Calculated properties

When the formation of CH$_3$B(CH$_3$)SiHClCH$_3$ from B(CH$_3$)$_3$ and SiHCl via gas-phase insertion is calculated with ωB97X-D3(BJ), the length of the first reactant's boron–carbon bond undergoing reaction is 1.58 Å, the BO_Mayer(B–C) of the reacting bond in reactant 1 is 1.19 and the first reactant's Hirshfeld charge on boron is 0.20 e.